Computed values

Formula  System  Theory  Remark  ΔE_r for forming the adsorbed products from the non-interacting reactants [eV]
clean ruthenium (0001) surface  reaction Ru(tmm)(CO)3 → Ru(tmm)(CO)3* (between the inhibitors; Ru(tmm)(CO)3 = tricarbonyl(trimethylenemethane)ruthenium) at a full inhibitor layer of pivalic acid (bound by tBuCOOH → C5H9O2* + ½ H2; 3.8 per nm²), less one molecule per cell,, surface cell area 1.57 nm²  r2SCAN+rVV10  not checked against measurements; the inhibitors move aside, over an unknown barrier  -2.75
clean molybdenum (110) surface  reaction [C4H7O]* + MoCl5 → Cl* + [C4H7O]MoCl4* at a full inhibitor layer of butanal (bound by butanal → C4H7O* + ½ H2; 5.9 per nm²), surface cell area 1.54 nm²  rev-vdW-DF2//r2SCAN+rVV10  not checked against measurements  0.44